Compound; Space group; System; Theory; Result
Ba2Zn2SiIn; P-6m2, hexagonal; -; MACE-MPA-0 (machine-learned potential); minimum optical phonon frequency ω_min at the Γ point (imaginary modes negative) 48.36 1/cm
ordered Hf0.5Zr0.5PtGa2; Amm2, orthorhombic; at 16 GPa; MACE-MPA-0 (machine-learned potential); minimum optical phonon frequency ω_min at the Γ point (imaginary modes negative) 83.46 1/cm
ZrMoS4; Pm, monoclinic; -; DFT-LDA; minimum optical phonon frequency ω_min at the Γ point (imaginary modes negative) 121.5 1/cm
BaSrScNbO6; Cm, monoclinic; -0.5% (001) biaxial strain; GGA-PBEsol; "minimum optical phonon frequency ω_min at the Γ point (imaginary modes negative) 15.67 1/cm; ε∞ (isotropic average) 5.117; long-wavelength index of refraction (isotropic average) 2.262"
YHBrI; P63mc, hexagonal; at 2 GPa; DFT-LDA; minimum optical phonon frequency ω_min at the Γ point (imaginary modes negative) 30.10 1/cm
ZrNbSiC; P-6m2, hexagonal; -; HSE; minimum optical phonon frequency ω_min at the Γ point (imaginary modes negative) 103.4 1/cm
TaNiCu2; P4mm; -; HSE; minimum optical phonon frequency ω_min at the Γ point (imaginary modes negative) 121.8 1/cm
ordered HgSe0.25Te0.75; Pmm2, orthorhombic; -; r²SCAN; minimum optical phonon frequency ω_min at the Γ point (imaginary modes negative) 13.41 1/cm
PbSe2; I4/mcm, tetragonal; at 1.5 GPa; GGA-PBEsol; minimum optical phonon frequency ω_min at the Γ point (imaginary modes negative) -48.83 1/cm
ordered Ge0.3Si0.7; I-4m2, tetragonal; -; r²SCAN; minimum optical phonon frequency ω_min at the Γ point (imaginary modes negative) 82.86 1/cm
BaCuP; P-6m2, hexagonal; -; DFT-LDA; minimum optical phonon frequency ω_min at the Γ point (imaginary modes negative) 114.1 1/cm
MgGe2Zn4O7; R3m, rhombohedral; -; MACE-MPA-0 (machine-learned potential); minimum optical phonon frequency ω_min at the Γ point (imaginary modes negative) -36.42 1/cm